| formula | symmetry | system | method | result | lab value |
|---|---|---|---|---|---|
| CMo2Tc | R-3m | spin-orbit: if heavy | isotropic Eliashberg theory in r2SCAN | r2SCAN superconducting transition temperature from isotropic Eliashberg theory including any spin-orbit correction 15.8 K | - |
| CaO3V | P-1 | - | r2SCAN+U | mean atomic volume 12 Å³ per atom | - |
| gamma′-AlCu3 | - | spin-orbit: if heavy | phonons alone in r2SCAN, at 300 K | electron-phonon resistivity ρe-ph at T = 300 K 4.41 μΩ cm; electron mean free path λ at 300 K (r2SCAN, with any SOC correction) 19.3 nm | - |
| LiBaF3 | Pm-3m | - | r2SCAN | modulus of elasticity in shear 49 GPa; elastic modulus (E) 122 GPa | shear modulus 45.78 GPa (single crystal, 293 K, Hill average of single-crystal constants, ultrasonic pulse) |
| MgThV2O8 | Pc | - | r2SCAN+U | mean atomic volume 14 Å³ per atom | - |
| CaCdO2 | R-3m | - | r2SCAN+rVV10 | enthalpy of formation -2.3 eV atom⁻¹ | - |
| Al2N4SiZn | P2_1 | - | r2SCAN | mean atomic volume 10 Å³ per atom | - |
| AuH3K | Cmmm | - | r2SCAN+rVV10 | enthalpy of formation -0.2 eV atom⁻¹ | - |